1. orthorhombic aluminium thiophosphate in #16: MS-PBEl (remark: doubtful: it includes the strain energy of another functional's geometry) formation energy -0.6 eV/atom
2. tetragonal lithium monouranate in #139: MACE-MPA-0 (machine-learned potential) formation energy -2.7 eV/atom [observed: Li2UO4 (α, Pnma): formation enthalpy = -463.31 kcal/mol (298 K, solution-reaction calorimetry)]
3. tetragonal FePtP in #129: r²SCAN formation energy -0.3 eV/atom
4. tetragonal Ta2HfVN4 in #99: r2SCAN+rVV10 formation energy -1.3 eV/atom